First-principles data

With PBEsol, we obtain for Cs2PdH4 [P42/mnm] an elastic stiffness c44 of 3.96 GPa, a Poisson's ratio (Hill) of 0.327, an isotropic aggregate V<sub>P</sub> of 2.282 km s⁻¹, an isotropic aggregate V<sub>S</sub> of 1.158 km s⁻¹ and a Debye temperature from elastic wave velocities of 135.5 K.
Calculations on tetragonal AuRh<sub>2</sub>Hf<sub>2</sub> [P4/mbm] with MACE-MPA-0 (machine-learned potential) yield an elastic stiffness c44 of 56.00 GPa, a Poisson's ratio (Hill) of 0.393, an isotropic aggregate V<sub>P</sub> of 3.693 km s⁻¹, an isotropic aggregate V<sub>S</sub> of 1.551 km s⁻¹ and a Debye temperature from elastic wave velocities of 199.8 K.
With r2SCAN, we obtain for HgZnS2 [I-42d] an elastic stiffness c44 of 33.87 GPa, a Poisson's ratio (Hill) of 0.344, an isotropic aggregate V<sub>P</sub> of 4.054 km s⁻¹, an isotropic aggregate V<sub>S</sub> of 1.976 km s⁻¹ and a Debye temperature from elastic wave velocities of 234.0 K.
Calculations on monoclinic HgS [C2] with r2SCAN+D3(BJ) yield an elastic stiffness c44 of 18.68 GPa and a Poisson's ratio (Hill) of 0.247.